Calculated properties

Formula	Symmetry	System	Method	Density of states within about 0.2 eV of the Fermi level [states/eV per atom]
Zn4Ga5Al2	C2/m	(1 0 0)-oriented surface, film 10.4 angstroms in thickness	DFT (LDA)	0.334